- Si(100)(2×1) with every dimer capped by NH₂ on one atom and H on the other, the NH₂ groups all on the same side of the row, recoil ejection of Si from the surface, θ = 0° kick along the outward normal to Si, 13.48 eV, anchored by 4 Si-Si bonds, 3.49 Å below the highest atom, 1.18 nm² cell, 0 K, single trajectory: r2SCAN molecular dynamics upward displacement of the Si atom at 5.71 fs 0.54 Å, upward displacement of the Si atom at 12.06 fs 1.07 Å, upward displacement of the Si atom at 18.11 fs 1.51 Å, upward displacement of the Si atom at 26.26 fs 2.03 Å, upward displacement of the Si atom at 34.95 fs 2.51 Å, upward displacement of the Si atom at 45.81 fs 3.05 Å